amorphous As-Se-In (40 at.% Se and 15 at.% In, balance As) by r²SCAN with HSE06's shift (remark: a learned potential made the glass) => RI at 1550 nm 3.278
amorphous Te-Sb (18 at.% Sb, balance Te) by r²SCAN with HSE06's shift (remark: a learned potential made the glass) => RI at 1550 nm 4.996
amorphous Sb-Te-Ga-S (30 at.% Te, 6 at.% Ga and 6 at.% S, balance Sb) by r²SCAN with HSE06's shift (remark: a learned potential made the glass) => RI at 1550 nm 5.380
amorphous S-Se-Si-Ge (31 at.% Se, 19 at.% Si and 14 at.% Ge, balance S) by r²SCAN with HSE06's shift (remark: a learned potential made the glass) => RI at 1550 nm 2.059
amorphous Te-S-Ge-Se (24 at.% S, 15 at.% Ge and 6 at.% Se, balance Te) by r²SCAN with HSE06's shift (remark: a learned potential made the glass) => RI at 1550 nm 3.563
amorphous As48Ge21Se31 by r²SCAN with HSE06's shift (remark: a learned potential made the glass) => RI at 1550 nm 3.293
amorphous Se-Ge-As (21 at.% Ge and 18 at.% As, balance Se) by r²SCAN with HSE06's shift (remark: a learned potential made the glass) => RI at 1550 nm 2.609
amorphous Te-As-Ge (27 at.% As and 25 at.% Ge, balance Te) by r²SCAN with HSE06's shift (remark: a learned potential made the glass) => RI at 1550 nm 4.215
amorphous Sb34Te66 by r²SCAN with HSE06's shift (remark: a learned potential made the glass) => RI at 1550 nm 5.116
amorphous Se-Te-As (15 at.% Te and 13 at.% As, balance Se) by r²SCAN with HSE06's shift (remark: a learned potential made the glass) => RI at 1550 nm 3.138
amorphous S-Sb-Ge (24 at.% Sb and 8 at.% Ge, balance S) by r²SCAN with HSE06's shift (remark: a learned potential made the glass) => RI at 1550 nm 2.508
amorphous Ge-Se-Si (30 at.% Se and 26 at.% Si, balance Ge) by r²SCAN with HSE06's shift (remark: a learned potential made the glass) => RI at 1550 nm 3.984
amorphous Se-Te-Ge-As (28 at.% Te, 22 at.% Ge and 19 at.% As, balance Se) by r²SCAN with HSE06's shift (remark: a learned potential made the glass) => RI at 1550 nm 3.240
amorphous Te-Ge-In (33 at.% Ge and 11 at.% In, balance Te) by r²SCAN with HSE06's shift (remark: a learned potential made the glass) => RI at 1550 nm 4.543
amorphous Se-Ga (13 at.% Ga, balance Se) by r²SCAN with HSE06's shift (remark: a learned potential made the glass) => RI at 1550 nm 2.690
amorphous As20Se80 by r²SCAN with HSE06's shift (remark: a learned potential made the glass) => RI at 1550 nm 2.728